{"formula": "monoclinic BaMnBi2O8", "sg": "C2/m, #12", "xc": "hybrid DFT (HSE06)", "mean distance from the Bi site to its 4 nearest neighbours [Å]": 2.000}
{"formula": "monoclinic ScBi2AlGaN5", "sg": "Cm, #8", "xc": "DFT (r2SCAN)", "mean distance from the Bi site to its 4 nearest neighbours [Å]": 2.411}